Computed values

Crystal	Symmetry	System	Method	Remark	Result
SiO2 in the amorphous state	-	one HCl molecule	transition-state theory on rev-vdW-DF2 on r2SCAN+rVV10 geometries	not checked against measurements; a learned potential made the glass; uncertain by an order of magnitude or more; a real film may be far more permeable	log10 of the permeability coefficient in mol/(m·s·Pa) at infinite dilution and 200 °C, median over 5 simulation cells -30.0; log10 of the permeability coefficient in mol/(m·s·Pa) at infinite dilution and 400 °C, median over 5 simulation cells -25.6; log10 of the permeability coefficient in mol/(m·s·Pa) at infinite dilution and 900 °C, median over 5 simulation cells -21.0
monoclinic Ga2O3	-	Sb_Ga, oct. Ga site, uncharged, defect conc. 1E20/cm³	r2SCAN + T-matrix and Boltzmann transport	this method missed its lab check; the longest shear waves are probably too slow	average phonon-defect scattering rate at 1 THz 2.2 ns⁻¹
cyclo[C(CHCH2)CHCHCHCH]* + * → cyclo[C(CHCH)CHCHCHCH]* + H* over Ir(211)	-	-	RPBE//rev-vdW-DF2	-	ETS − EIS, with the adsorbed reactant as initial state 0.87 eV
the first transition state in the aqueous cleavage of the Si-O bond of Si(OSi(OH)3)F2-OSi(OH)3 (a cluster model of SiO2) by HF with H3O⁺	-	3 further explicit waters, etchant at 1 mol/L, its parts already together, associative path; at this point: Si-F forms and H transfer	ωB97M-V/SMD//B3LYP-D4	-	bond order (Wiberg) of the Si–O linkage to the departing fragment 0.72; intrinsic atomic orbital partial charge on the central silicon atom 2.04 e; IAO charge on the leaving O -1.01 e; Wiberg bond index of the forming Si–F bond 0.20
SbFCl⁻ + F dissociation channel of electron attachment to an isolated SbF2Cl molecule	-	-	B2GP-PLYP-D3(BJ)//ωB97X-D3(BJ)	not checked against measurements; a ground state's spin is unsure	0 K thermochemical limit for the reaction 3.17 eV
w-AlN:B with B at 8.33% of cation sites	-	Al44B4N48 SQS (one configuration), (0001) film strained biaxially by 0%, homogeneous +P to -P or reverse switching through the layered hexagonal structure	DFT-PBEsol	not checked against measurements	ferroelectric switching energy barrier 373.6 meV per formula unit; energy of the switched state referenced to the as-built state, dopants staying on the same sites 0.0 meV per formula unit
reaction Cu(P(CH3)3)(acac)(g) + 9/2 [AlH(CH3)2]2(g) → CuAl2(s) + AlH2(acac)(g) + 6 Al(CH3)3(g) + P(CH3)3(g) + 7/2 H2(g)	-	acac: acetylacetonate	RPBE//rev-vdW-DF2	this method missed its lab check, putting depositions too far uphill	electronic energy change of the reaction, ΔE 0.74 eV; Gibbs free energy change at 200 °C for gaseous reactants and products each at 1 bar -3.74 eV; Gibbs free energy change at 300 °C for gaseous reactants and products each at 1 bar -4.59 eV; Gibbs free energy change at 400 °C for gaseous reactants and products each at 1 bar -5.43 eV
Rh(CO)(ads) → Rh(ads) + CO(ads) on Rh(211)	-	-	rev-vdW-DF2	this method missed its lab check	ETS − EIS, with the adsorbed reactant as initial state 0.23 eV
diamond cubic Si	-	Al_Si-V_Si complex, charge -1, spin 1, about D3d symmetry, nucleus: Si with 4 Si at 2.36 to 2.39 Å, 4.0 Å from the atom with the most spin, mean of 6 alike	r2SCAN on HSE06 geometries	the ground state is unsure	Voronoi atomic spin population ρ 0.012 electrons
bare amorphous Al2O3	-	surface O atom (bonded to 3 Al; 3.2 Å below the adsorbate-free surface's top heavy atom) beside reacted HF (split into F (on Al) and H (on O)), coverage 0.90 per nm²	r2SCAN+rVV10	one small patch, and a learned potential made the glass; other products may be lower	O-Al bond length (min) 1.80 Å; d_max(O–Al) 1.96 Å
monoclinic HfO2	P21/c	Sn on Hf's site, neutral, 1e20 defects/cm³, averaged over directions	HSE06 (partly with r2SCAN force constants) + T-matrix and Boltzmann transport	the same calculation in r2SCAN missed its lab check; the host's anharmonic force constants fit less well than usual	reduction in lattice thermal conductivity at 300 K 6.5 %; 300 K thermal resistivity rise due to defects 5.3 m K/kW
CH3N(a) → CH3(a) + N(a) on the W(110) facet	-	-	optB88-vdW//rev-vdW-DF2	the same calculation in rev-vdW-DF2 missed its lab check	ETS − EIS, with the adsorbed reactant as initial state 1.60 eV
the gas-phase ion-pair formation e⁻ + HfClBr2 → HfBr2⁺ + Cl⁻ + e⁻	-	-	B2GP-PLYP-D3(BJ)//ωB97X-D3(BJ)	not checked against measurements	0 K thermochemical limit for the reaction 9.02 eV
Ru(0001), with a quarter layer of O in hcp hollows (2×2)	-	surface Ru atom (bonded to H and 9 Ru, and to N and Si of the adsorbate; 1.1 Å below the adsorbate-free surface's top heavy atom; one of 2 alike) beside reacted trisilylamine (split into H4NSi3 (on O and Ru) and 5 × H (on Ru)), coverage 0.99 per nm²	r2SCAN on r2SCAN+rVV10 geometries	other products may be lower	net Bader charge of the ruthenium atom in the ground state 0.03 e; net Bader charge of the core-ionized ruthenium atom, core-hole charge included -0.26 e
β-Si3N4(0001) surface terminated with 6.0 OH nm⁻² and 6.0 NH nm⁻²	-	reaction N-H* + Hf(OiPr)4 → N-Hf(OiPr)3* + iPrOH (Hf(OiPr)4 = tetraisopropoxohafnium), supercell area 1.50 nm², p_gas = 10 Pa	transition-state theory on rev-vdW-DF2//r2SCAN+rVV10	this method missed its lab check on sticking probabilities; a lower path may exist; the slab has a lower form; with estimated vibrations	log10(k/s⁻¹) from the adsorbed state at 250 °C 1.7
MgO	Fm-3m	vacancy of O next to a vacancy of O, in its lowest form at each charge	DD-r2SCAN	the supercell may bias an open shell's anisotropy; not checked against measurements	minimum principal component of the elastic dipole tensor, charge state +1, Fermi level at the valence band maximum (positive for expansion) 4.0 eV; second-largest principal value of the elastic dipole tensor Pij at q = +1 with the Fermi level at the valence band edge (positive sign for expansion) 5.2 eV; largest principal value of the elastic dipole tensor in charge state +1 with the Fermi level at the VBM (positive for lattice expansion) 5.8 eV
Co_Mo defect in a free-standing 2H-MoTe2 monolayer	-	-	DFT-HSE06	the defect holds the carrier little better than the perfect sheet does; such values missed their lab check	(2-/-) charge transition level above the VBM 1.63 eV; (2-/-) charge transition level below the CBM -0.06 eV; position of the -1/-2 defect transition level relative to E_vac -3.59 eV
stepped 4H-SiC(000-1) surface with bilayer steps, H-terminated except at the reaction site	-	reaction AlCl3(g) → AlCl2* + Cl* (dissociative adsorption; AlCl2 goes to the Si atom and Cl to the C atom) at an atom of a step's edge and a top atom bonded to it (bare Si and bare C), surface cell area 2.62 nm²	r2SCAN+rVV10	-	zero-point vibrational energy (ZPVE) correction to the barrier height, measured from the adsorbed state -0.08 eV; zero-point correction to ETS, with the separated reactants as the zero of energy -0.02 eV; zero-point correction to E_ads before reaction 0.06 eV; zero-point energy correction to the reaction energy from the separated reactants to the product 0.03 eV
amorphous InGaZnO4 quenched at 270 K/ps	-	O atom (bonded to 1 In, 1 Ga and 1 Zn; 2.38 Å from the defect) at interstitial H (charge -1; as H on metal; nearest metals Ga at 1.6 Å, Ga at 2.2 Å, In at 2.2 Å, Ga at 2.8 Å and Zn at 3.0 Å)	DFT-r2SCAN	such values missed their lab check; a learned potential made the glass; usually not the lowest form at this charge	¹⁷O quadrupolar coupling constant C_Q 5.71 MHz; asymmetry parameter of the nuclear quadrupole interaction 0.33
hexagonal MoP	P-6m2	free-standing [2-1-10] NW (diameter 1.21 nm), 26 atoms per unit cell, composition Mo13P13	DFT-r2SCAN	magnetic here, unlike the bulk, perhaps spuriously	average bond length change upon relaxation from the ideal cut -0.8 %; maximum internuclear distance across the wire 11.5 Å
gas-phase silylation Ru(MeCp)2 + SiH4 → Ru(MeCp)(SiH3) + MeCpH	-	MeCpH: 1-methylcyclopentadiene	PBE0-D3(BJ)//ωB97X-D3(BJ)	not checked against measurements	singlet TS enthalpy at 298 K with respect to the isolated reactants (step 2 of 2) 137.7 kJ/mol
amorphous In-Ga-Zn oxide (In:Ga:Zn = 4:1:1)	-	12 Ga atoms, defect-free, quenched sample 3	r2SCAN with semicore states	such values missed their lab check; a learned potential made the glass	avg. ⁷¹Ga QCC magnitude (C_Q, all sites) 14.9 MHz; site-averaged magnitude of the ⁷¹Ga NMR quadrupolar coupling C_Q (7 sites with 4 O in the first coordination shell) 17.3 MHz; site-averaged magnitude of the ⁷¹Ga NMR quadrupolar coupling C_Q (4 sites with 5 O in the first coordination shell) 12.2 MHz
interstitial O in amorphous In-Ga-Zn oxide (In:Ga:Zn = 1:1:4)	-	charge -2, as an oxide ion, with O bonded to Zn at 1.87 Å, Zn at 1.95 Å, In at 2.10 Å	DFT-r2SCAN	a learned potential made the glass	harmonic frequency of the defect's highest localized mode with the host clamped 596 1/cm; atoms-in-molecules (AIM) charge on that oxygen atom -1.29 e
2-atom Ru cluster on bare bixbyite In2O3(111)	-	minimum-energy geometry found, adsorbate–surface reaction allowed	DFT-PBEsol	the same calculation in r2SCAN+rVV10 missed its lab check; it reacts with the surface, and a lower structure may well be missing	Eb/n relative to isolated adatoms (positive = attractive) 0.62 eV; E/atom above the bulk metal 2.31 eV; average binding energy per atom of the supported cluster, free-atom reference (positive = bound) 5.46 eV
substitutional As at the Mo site 4.6 Å below the Mo/Si-terminated (110) surface of tetragonal MoSi2	-	-	BEEF-vdW on rescaled rev-vdW-DF2 geometries	the same calculation in rev-vdW-DF2 missed its lab check on pure metals	As-on-Mo defect formation energy E_f (chemical potentials: gas-phase AsH3 − 3/2 H2 for As, elemental solid for Mo) 4.54 eV
gas-phase dissociation Al(nBu)Cl2⁺ → Al(nBu)Cl + Cl⁺	-	-	ωB97M-V//ωB97X-D3(BJ)	not checked against measurements	dissociation energy (T = 0 K) 9.03 eV
aqueous cleavage of the Si-O bond of Si(OH)-O at a corner of the cube Si8O12, whose other corners bear H (a cluster model of SiO2) by HF	-	3 additional explicit water molecules, 1 M etchant, associative mechanism	ωB97M-V/C-PCM//B3LYP-D4	this method missed its lab check	G_rel of the reactant complex (RC) at 25 °C, with the infinitely separated reactants set to zero 24.7 kJ/mol; free energy ΔG of the reaction intermediate referenced to infinitely separated reactants (adduct, 25 °C) 30.6 kJ/mol; Gibbs free energy ΔG at 25 °C of the second transition state, in which the Si–O bond breaks and H is transferred, referenced to infinitely separated reactants 65.6 kJ/mol; ΔGPC relative to isolated reactants (T = 25 °C) 11.5 kJ/mol
V_Si on Si-terminated C49-TiSi2(110)	-	terminating atoms displaced, lowest energy found at the periodicity of the truncated bulk	DFT-PBEsol	not checked against measurements; this form of the face wouldn't be stable in equilibrium	300 °C effective formation energy referred to the bulk crystal at stoichiometry -0.12 eV
a-In–Ga–Zn–O with cation ratio In:Ga:Zn = 3:1:2	-	Zn atom (bonded to 4 O; 2.86 Å from the defect) at an O vacancy (charge +2; the missing O was bonded to 1 In and 2 Zn; nearest metals Zn at 2.2 Å, In at 2.6 Å, Zn at 2.9 Å, Zn at 3.2 Å and In at 3.2 Å)	DFT-r2SCAN	such values missed their lab check; a learned potential made the glass	QCC C_Q for Zn-67 -21.4 MHz; asymmetry parameter of the nuclear quadrupole interaction 0.78
a-In–Ga–Zn–O with cation ratio In:Ga:Zn = 4:2:3	-	In atom (neighbours O at 2.06, 2.17, 2.18 and 2.31 Å; nearest metal Zn at 3.01 Å; 2.12 Å from the defect) with the most spin in its sphere at an O vacancy (charge +1; the missing O was bonded to 3 In and 1 Zn; nearest metals Zn at 2.0 Å, In at 2.1 Å, In at 2.5 Å, In at 3.0 Å and Zn at 3.6 Å)	HSE06 on r2SCAN geometries	not checked against measurements; a learned potential made the glass; it may ionize in a larger cell; this method's Ga and In couplings were 30 to 70% too small in two measured radicals; the isotropic part lacks core polarization; this form is never the stable one in HSE06	¹¹⁵In hyperfine tensor average (Axx + Ayy + Azz)/3 2729 MHz; ¹¹⁵In hyperfine coupling tensor principal component (smallest in magnitude) 2677 MHz; ¹¹⁵In HFCC (intermediate-magnitude principal component) 2681 MHz; ¹¹⁵In A-tensor principal value (largest by absolute value) 2827 MHz
benzene adsorbed on hydroxylated monoclinic ZrO2(-111), with 4.5 bridging OH per nm²	-	coverage 0.75 per nm², intact	ωB97M-V//r2SCAN+rVV10	not checked against measurements	electronic adsorption energy ΔE_ads, exothermic negative -0.85 eV
the aqueous oxidation of the Si-H bond of Si(OH)F2-H by HO2⁻	-	3 further explicit waters, etchant at 1 mol/L, multistep oxidation	LC-ωPBE-D3(BJ)/SMD//B3LYP-D4	this method missed its lab check	overall free-energy barrier ΔG‡ (25 °C, largest climb from the reactants or any earlier minimum, even an off-pathway one) 102.8 kJ/mol; log10(k_Eyring/s⁻¹) per bond at 25 °C with 1 mol/L etchant -5.2